r2SCAN meta-GGA run on an As vacancy near the interface of HfO2 on In-terminated InAs(001), 1.9 Å into the InAs from interface 1, the upper cation-terminated (001) face of InAs against HfO2, at a site bonded to 4 In (remark: one site in one model; one charge is only metastable; not converged with the cell's size; the same calculation in HSE06 missed its lab check) finished: (+3/+1) charge transition level above the VBM of InAs = -0.08 eV, (+2/+1) charge transition level above the VBM of InAs = -0.22 eV, (+1/0) charge transition level above the VBM of InAs = 0.54 eV